{"formula": "Si(100)(2×1) with 0.5 ML NH2 and 0.5 ML H paired on each dimer, with NH2 confined to one side of the row", "case": "Cl atom (bonded to Si; one of 2 alike) of intact adsorbed SiHCl3, coverage 0.85 per nm²", "xc": "r2SCAN+rVV10", "d(Cl–Si) [angstrom]": 2.07, "vertical offset Δz from the highest non-H atom of the pre-adsorption surface [angstrom]": 2.3}
{"formula": "a-InGaZnO4 (cooling rate 270 K/ps)", "case": "Zn atom (neighbours O at 1.83, 1.88 and 1.97 Å; nearest metal Zn at 2.80 Å; 2.24 Å from the defect) at interstitial H (charge +1; as a hydroxyl; nearest metals Zn at 2.2 Å, Ga at 2.4 Å, Zn at 2.6 Å, Zn at 2.7 Å and In at 2.7 Å)", "xc": "r²SCAN", "remark": "such values missed their lab check; a learned potential made the glass", "⁶⁷Zn quadrupole coupling constant (C_Q) [MHz]": 49.2, "ηQ": 0.62}
{"formula": "two-atom system of uncharged Br and Y in free space", "case": "lowest electronic state found, head-on collision, by centre-of-mass energy", "xc": "scalar-relativistic MP2", "remark": "not checked against measurements; less sure, as one determinant describes the pair poorly", "classical turning point at 100 eV [angstrom]": 1.152}
{"formula": "wurtzite AlN with Sr on 4.17% of the cation sites and Ge on 4.17% of the cation sites", "case": "stress-free, one quasi-random Al44Sr2Ge2N48 cell, single domain", "xc": "PBEsol", "remark": "the same calculation in r2SCAN+rVV10 missed its lab check", "d33 [pm/V]": 6.3, "d31 [pm/V]": -2.6, "d15 [pm/V]": -3.9, "effective piezoelectric coefficient d33,f of a clamped film along c [pm/V]": 4.68}